First-principles data

1. rhombohedral Al₄C₃ (R-3m, No. 166), (0001) slab: r2SCAN+rVV10 ionization energy 4.16 eV
2. orthorhombic ScDyS₃ (Pnma, No. 62), (121) slab: DFT-r2SCAN (remark: 4f levels left out) ionization energy 6.18 eV
3. PaON (P4/nmm), (101) surface: DFT-r2SCAN ionization energy 5.41 eV
4. triclinic URaO₄ (P-1, No. 2), (01-1) slab: r2SCAN+rVV10 ionization energy 4.89 eV
5. orthorhombic MgNaF₃ (Cmcm, No. 63), (130) slab: DFT-r2SCAN ionization energy 7.34 eV
6. RbPaO3 (Pm-3m), (100) surface: r2SCAN+rVV10 ionization energy 4.18 eV
7. orthorhombic CuBa₂O₂At (Pmmn, No. 59), (001) slab: r2SCAN+rVV10 ionization energy 4.44 eV
8. CdZnO2 (I-42d), (110) surface: r2SCAN+rVV10 ionization energy 5.84 eV
9. rhombohedral RhCoO₃ (R-3, No. 148), (01-12) slab, non-spin-polarized: DFT-r2SCAN ionization energy 5.30 eV
10. cubic TiNH (F-43m, No. 216), (110) slab: r2SCAN+rVV10 ionization energy 4.61 eV
11. Rb2ScAlGe2 (P-4m2), (001) surface: DFT-r2SCAN ionization energy 1.51 eV
12. orthorhombic RbSiN₂H (Pca2₁, No. 29), (010) slab: r2SCAN+rVV10 ionization energy 1.21 eV
13. orthorhombic Zn₂NI (Pnma, No. 62), (011) slab: r2SCAN+rVV10 ionization energy 6.10 eV
14. monoclinic GaLiI₂ (P2₁/m, No. 11), (001) slab: r2SCAN+rVV10 ionization energy 5.00 eV
15. orthorhombic Ba₃SiO (Pnma, No. 62), (100) slab: r2SCAN+rVV10 ionization energy 1.78 eV
16. β-Cu₂BaS₂, (103) slab: r2SCAN+rVV10 ionization energy 3.55 eV